PbSnGe<sub>2</sub>Se<sub>4</sub> (Pm, #6)
functional: DFT (LDA)
remark: doubtful: it includes the strain energy of another functional's geometry
alloy formation enthalpy from the P21/m parent compounds SnGeSe<sub>2</sub> and PbGeSe<sub>2</sub>: 8.856 meV atom⁻¹